Computed values

| formula | space group | theory | remark | formation energy [eV/atom] |
|---|---|---|---|---|
| CsNaPo | P4/nmm | PBEsol | - | -0.9 |
| TiTa₂V₃C₃ | P3m1 | optB88-vdW | doubtful: it includes the strain energy of another functional's geometry | -0.6 |
| LaIrGe | P6₃/mmc | HSE06 | doubtful: it includes the strain energy of another functional's geometry | -0.9 |
| AgTaSeS₂ | Cmcm | PET-OMAD-S (machine-learned potential) | - | -0.7 |